Calculated properties

A Zn atom (bonded to 3 O and 1 H; to 4 O without the defect; 2.05 Å from the defect) at an O vacancy holding two H (charge +2; as one H on metal and a hydroxyl; the missing O was bonded to 2 In and 2 Zn; nearest metals In at 2.0 Å, Zn at 2.2 Å, In at 2.4 Å, Zn at 2.7 Å and Zn at 3.1 Å) in In-Ga-Zn oxide (amorphous, 3:1:1 metal atomic ratio) was studied in LAK on r²SCAN geometries (remark: such values missed their lab check; a learned potential made the glass), where its ⁶⁷Zn quadrupole coupling C_Q (eQV_zz/h) equals 36.8 MHz.

A Zn atom (bonded to 5 O; 2.62 Å from the defect) at interstitial H (charge -1; as a hydroxyl; nearest metals Zn at 2.3 Å, Zn at 2.6 Å, Zn at 2.6 Å, In at 2.7 Å and Ga at 3.0 Å) in In-Ga-Zn oxide (amorphous, 5:1:3 metal atomic ratio) was studied in HSE06 on r²SCAN geometries (remark: such values missed their lab check; a learned potential made the glass; it may ionize in a larger cell; metals trap two of the electrons, and in HSE06 such forms are almost never as stable as charge +1), where its ⁶⁷Zn quadrupole coupling C_Q (eQV_zz/h) equals 15.9 MHz.

Within r2SCAN, a Zn atom (bonded to 4 O; 3.74 Å from the defect) at an O vacancy (charge +2; the missing O was bonded to 1 In and 2 Zn; nearest metals Zn at 2.2 Å, Zn at 2.3 Å, In at 2.4 Å, Zn at 3.1 Å and In at 3.1 Å) in In-Ga-Zn oxide (amorphous, 2:1:3 metal atomic ratio) (remark: such values missed their lab check; a learned potential made the glass) is found to have a ⁶⁷Zn quadrupole coupling C_Q (eQV_zz/h) of 39.2 MHz and a quadrupolar asymmetry of 0.31.

A Zn atom (bonded to 5 O at 1.94 to 2.28 Å) in In-Ga-Zn oxide (amorphous, 4:1:1 metal atomic ratio) (no defects, quench #1) was studied in HSE06 on r²SCAN geometries (remark: such values missed their lab check; a learned potential made the glass), where its ⁶⁷Zn quadrupole coupling C_Q (eQV_zz/h) equals -33.9 MHz.